{"compound": "ScCr2Pd9", "space_group": "P4/mmm", "system": "neutral Pd antisite on the Sc site, calculated in a cell of 48 atoms", "method": "r²SCAN", "remark": "not the ground state; doubtful", "net spin moment of the cell [μB]": 26.57}
{"compound": "ordered Cd0.8Zn0.2S0.8Te0.2", "space_group": "I-4m2", "method": "Stillinger-Weber (force field)", "bulk modulus [GPa]": 63}
{"compound": "ordered In0.2Ga0.8As0.8Sb0.2", "space_group": "Cm", "system": "neutral In antisite on the As site (site 2 of 4), calculated in a cell of 30 atoms", "method": "rVV10", "calculated gap between filled and empty levels [eV]": 0.000}
{"compound": "CoPt2Ni3", "space_group": "Cm", "method": "HISS", "magnetic moment [μB/atom]": 0.93}